alpha-trisilicon tetranitride, +2.4% (0001) biaxial strain, out-of-plane dimension fixed by DFT (LDA) (remark: doubtful) -> hole effective mass m_h* harmonically averaged over directions 1.299 mₑ, E_strain 20.02 meV per atom
Ga5AlP4As2 in #156, -1.6% [11-20] uniaxial strain by WC -> hole effective mass m_h* harmonically averaged over directions 0.163 mₑ
SnWO5 in #9 by DFT-r2SCAN (remark: doubtful) -> hole effective mass m_h* harmonically averaged over directions 7.828 mₑ
AgScF4 in #166 by rev-vdW-DF2 (remark: doubtful) -> hole effective mass m_h* harmonically averaged over directions 4.697 mₑ
cubic hafnium(IV) oxide by DFT-r2SCAN -> hole effective mass m_h* harmonically averaged over directions 0.711 mₑ
tricesium antimonide in #225, pressure: 2 GPa by DFT-PBE -> hole effective mass m_h* harmonically averaged over directions 0.529 mₑ
tetragonal SrTiO3 in I4/mcm, -2% biaxial strain in the (001) plane by AM05+U (remark: doubtful) -> hole effective mass m_h* harmonically averaged over directions 1.694 mₑ
CsCu2I3 in #63 by DFT-PBE -> hole effective mass m_h* harmonically averaged over directions 1.599 mₑ